Computed values

(11-20)-oriented Ti3Ru4Zn surface (R-3m), slab thickness = 8.6 Å by HSE06 hybrid DFT → electronic DOS in a window of about ±0.2 eV centered on the Fermi energy 0.447 states/eV per atom
Mg2PtSn (P4/mmm) by WC (remark: doubtful) → electronic DOS in a window of about ±0.2 eV centered on the Fermi energy 0.324 states/eV per atom
(10-10)-oriented Ir2B3 surface (P63/mmc), slab thickness = 10.7 Å by HSE06 hybrid DFT → electronic DOS in a window of about ±0.2 eV centered on the Fermi energy 0.177 states/eV per atom
(1 1 0)-oriented Hf2TaMoSi2 surface (Pmc21), slab thickness = 9.7 Å by r2SCAN meta-GGA → electronic DOS in a window of about ±0.2 eV centered on the Fermi energy 0.584 states/eV per atom
(1 0 0)-oriented La2ScTe2S2 surface (I4/mmm), slab thickness = 4.8 Å by r2SCAN meta-GGA → electronic DOS in a window of about ±0.2 eV centered on the Fermi energy 0.758 states/eV per atom
(0001)-oriented TaRu3 surface (R-3m), slab thickness = 21.9 Å by DFT (PBEsol) → electronic DOS in a window of about ±0.2 eV centered on the Fermi energy 1.047 states/eV per atom
W2Mo3 (I4/mmm), (110) surface, 8.9 Å film by r2SCAN meta-GGA → electronic DOS in a window of about ±0.2 eV centered on the Fermi energy 0.752 states/eV per atom
(1 0 1)-oriented Pt4AuCu surface (P4/mmm), slab thickness = 10.7 Å by r2SCAN+SOC → electronic DOS in a window of about ±0.2 eV centered on the Fermi energy 0.958 states/eV per atom